Simulation summary

ωB97M-V//ωB97X-D3(BJ) run on OH⁻ formation from gaseous Ge(OH)2 by electron-induced ion-pair dissociation, leaving Ge(OH)⁺ (remark: not checked against measurements) finished: thermochemical threshold at 0 K = 9.58 eV
PBE0-D3(BJ) on r2SCAN+rVV10 geometries run on Si30C10O55H30 model of organosilicate glass (SiCOH) with a methyl-to-silicon ratio of 1:3, one CO2 molecule, at the bottleneck in one periodic cell, closest contact 2.23 Å between O of the gas and H of the glass, opening centred 2.33 Å from the nearest atom of the undisturbed structure (remark: not checked against measurements; the glass is a bond-switching model) finished: activation energy of permeability (peak of the lowest-barrier path across the glass, gas-phase reference) = -0.08 eV, activation energy for diffusion, from the most stable site to the top of the easiest path through the glass = 0.25 eV
HSE06 on r2SCAN geometries run on interstitial Cu in amorphous HfAl2O5, energetically preferred site of each cell, arithmetic mean over cells (remark: not checked against measurements; a learned potential made the glass; a charge between them is left out, as it didn't stay on the guest) finished: trap level Et − Ev (1+/1−) = 4.45 eV
r2SCAN + transition-state theory run on O vacancy binding two H atoms in amorphous In-Ga-O (In:Ga = 1:5), site mean (remark: a learned potential made the glass; not checked against measurements) finished: log10 of the lowest-barrier hop rate per second, two H on metals → H2, charge 0, 100 °C = -4.7, log10 of the lowest-barrier hop rate per second, two H on metals → H2, charge 0, 250 °C = 0.5, log10 of the lowest-barrier hop rate per second, two H on metals → H2, charge 0, 400 °C = 3.4